First-principles data

rhombohedral C3Hf5In2 (space group No. 166); DFT (r2SCAN); second-order elastic constant C11: 327 GPa; second-order elastic constant C12: 74.6 GPa; second-order elastic constant C13: 70.6 GPa; second-order elastic constant C33: 279 GPa; second-order elastic constant C44: 97.9 GPa; second-order elastic constant C14: 1.0 GPa